Simulation summary

compound	symmetry	system	method	remark	surface energy per unit area [J m-2]	expt.
ordered CrAs0.5Sb0.5(11-20) surface	#187	5.7 Å thick film	BLYP	doubtful: it includes the strain energy of another functional's geometry	0.79	-
Ga2S2Se(010) surface	#9	9.8 Å thick film	rev-vdW-DF2	doubtful: it includes the strain energy of another functional's geometry	0.55	-
LuTaO4(001) surface	#13	7.9 Å thick film	PBE+rVV10L	doubtful: it includes the strain energy of another functional's geometry	1.61	-
Bi2O2Te	I4/mmm	(100) surface, 3.9 Å film	DFT-PBE	doubtful: it includes the strain energy of another functional's geometry	0.51	-
Cu2InAlO4(10-10) surface	#164	10.6 Å thick film	r2SCAN+rVV10	doubtful: it includes the strain energy of another functional's geometry	0.80	-
Nb2S5(100) surface	#5	7.8 Å thick film	PET-OMat-S (machine-learned potential)	-	-0.01	-
2H-CuAlO2	P63/mmc	(11-20) surface, 4.3 Å film	optB88-vdW	doubtful: it includes the strain energy of another functional's geometry	1.85	-
MoSBr(001) surface	#216	5.0 Å thick film	DFT-PBE	-	0.27	-
Hg4ZnSe5	R3m	(11-20) surface, 6.4 Å film	DFT-PBE	doubtful: it includes the strain energy of another functional's geometry	0.15	-
ScVSi2(100) surface	#31	5.4 Å thick film	DFT-PBE	-	1.63	-
alpha-Ga2O3	R-3c	(0001) surface, 4.5 Å film	PBEsol+D3(BJ)	doubtful: it includes the strain energy of another functional's geometry	1.97	-
ordered Ta0.5Nb0.5C(11-20) surface	#166	7.9 Å thick film	PET-OMAD-S (machine-learned potential)	-	3.35	-
211 MAX phase Nb2AlC(10-10) surface	-	5.4 Å thick film	MACE-MPA-0 (machine-learned potential)	-	2.51	-
HfMoN2(11-20) surface	#187	6.0 Å thick film	PET-OMat-S (machine-learned potential)	-	1.11	-
SiO2(110) surface	#82	18.8 Å thick film	AM05	doubtful: it includes the strain energy of another functional's geometry	1.71	SiO2 (amorphous): mean surface energy 0.26 J/m² (siloxane (Si-O-Si) surface)
AgSn2(110) surface	#139	11.4 Å thick film	DFT-PBE	-	0.46	-
tetragonal WO3	P4/ncc	(100) surface, 7.9 Å film	DFT-PBE	doubtful: it includes the strain energy of another functional's geometry	0.79	-
Ca2PtZn(010) surface	#38	6.3 Å thick film	PET-OMat-S (machine-learned potential)	-	0.67	-
Sc2InN3(100) surface	#12	14.2 Å thick film	DFT-PBE	doubtful: it includes the strain energy of another functional's geometry	2.11	-
Ca2NI(11-20) surface	#166	7.5 Å thick film	DFT-PBEsol	-	0.61	-
Pb2SnSe2Te(110) surface	#139	12.2 Å thick film	MACE-MPA-0 (machine-learned potential)	-	0.14	-
SnHfS3	Pnma	(010) surface, 3.7 Å film	MACE-MPA-0 (machine-learned potential)	-	0.29	-
VCo2NiSi2	P21/m	(010) surface, 7.1 Å film	DFT-PBEsol	-	2.73	-
HFeSe2(100) surface	#62	6.0 Å thick film	DFT-PBEsol	doubtful	0.51	-
monoclinic HfO2(001) surface	-	7.9 Å thick film	DFT (LDA)	doubtful: it includes the strain energy of another functional's geometry	1.91	-
MoSnSi	P3212	(0001) surface, 11.7 Å film	vdW-DF-cx	doubtful: it includes the strain energy of another functional's geometry	1.55	-
Fe(001) surface	#225	3.4 Å thick film	DFT-PBEsol	doubtful	3.70	Fe (phase not stated): mean surface energy 2.08 J/m² (at melting point)
LaSi2NbO8(100) surface	#119	3.4 Å thick film	DFT-r2SCAN	doubtful: it includes the strain energy of another functional's geometry	0.91	-
Cu2O(111) surface	#224	4.9 Å thick film	PBE+U	doubtful: it includes the strain energy of another functional's geometry	0.68	-
ordered PbS0.5Te0.5(11-20) surface	#166	8.9 Å thick film	PET-OMat-S (machine-learned potential)	-	0.20	-
rock-salt ZnO(110) surface	#225	10.6 Å thick film	PET-OMat-S (machine-learned potential)	-	1.38	-
WMoC(001) surface	#14	12.1 Å thick film	DFT-PBE	doubtful: it includes the strain energy of another functional's geometry	3.11	-